Simulation summary

According to GGA-PBEsol, L12 TiPt3 (Pm-3m, #221) (remark: doubtful) has a density of states N(E) averaged over approximately E_F ± 0.2 eV of 0.460 states/eV per atom and an average band velocity magnitude at E_F of 2.433 10⁵ m/s.
At the vdW-DF2 level, VCl2Br2 (Cm) (at 3 GPa) shows a maximum atom-resolved spin moment of 1.288 μ_B.